First-principles data

r²SCAN predicts that WGe (space group P2<sub>1</sub>3) has a lowest energy change on exchanging the positions of two dissimilar atoms of 2.11 eV.

r²SCAN gives HfFe (space group Pm-3m) a lowest energy change on exchanging the positions of two dissimilar atoms of 3.14 eV.

r²SCAN+U predicts that Mn2SiO4 (space group Pnma) has a lowest energy change on exchanging the positions of two dissimilar atoms of 3.11 eV.

r²SCAN gives Ag<sub>2</sub>AlBO<sub>4</sub> (space group I-4) a lowest energy change on exchanging the positions of two dissimilar atoms of 0.65 eV.

r²SCAN predicts that Ca<sub>2</sub>MgPt<sub>2</sub> (space group Immm) has a lowest energy change on exchanging the positions of two dissimilar atoms of 1.09 eV.

r²SCAN predicts that Ho<sub>2</sub>Ni<sub>2</sub>In (space group P4/mbm) has a lowest energy change on exchanging the positions of two dissimilar atoms of 1.82 eV.

r²SCAN gives Li<sub>3</sub>Ni<sub>4</sub>Al<sub>2</sub> (space group P-3m1) a lowest energy change on exchanging the positions of two dissimilar atoms of 0.24 eV.

r²SCAN+rVV10 predicts that AgCuCdGeSe<sub>4</sub> (space group I-4) (elements: metals) has a lowest energy change on exchanging the positions of two dissimilar atoms of 0.22 eV.

HSE predicts that BaAu<sub>2</sub>SnSe<sub>4</sub> (space group I222) has a lowest energy change on exchanging the positions of two dissimilar atoms of 1.28 eV.

r²SCAN gives Tc<sub>2</sub>Co<sub>3</sub>Al (space group Cmmm) a lowest energy change on exchanging the positions of two dissimilar atoms of 0.15 eV.

r²SCAN gives La<sub>3</sub>AuSi<sub>3</sub> (space group C2/m) (elements: metals) a lowest energy change on exchanging the positions of two dissimilar atoms of 0.54 eV.

r²SCAN predicts that monoclinic barium bismuthate (space group C2/m) has a lowest energy change on exchanging the positions of two dissimilar atoms of 1.86 eV.